Formula	Case	Method	Remark	Shortest Mn–Rh interatomic distance involving the solute [Å]	Bader charge of solute Mn [e]	Hirshfeld spin moment of the Mn solute [Bohr magnetons]	Voronoi volume of the Mn solute [Å^3]
Mn impurity at the coincidence-matched Rh(111)/Ta(110) (bcc) heterointerface	energetically preferred site, coverage of one solute per 0.75 nm², surface cells matched 6:5, misorientation 19.5°, Ta in-plane strains -0.4% and -2.4%	DFT (r2SCAN)	an idealized interface, with no sites tried inside the Ta	2.63	0.89	3.70	13.8